Computed values

| Crystal | Symmetry | Case | Theory | Remark | E_vac − EF [eV] |
|---|---|---|---|---|---|
| AmP | Fm-3m | (001) surface, 11.3 Å film | PBEsol+D4 | - | 3.69 |
| SrAuAg2(11-20) surface | R3m | 7.0 Å thin film | DFT (r2SCAN) | doubtful | 3.71 |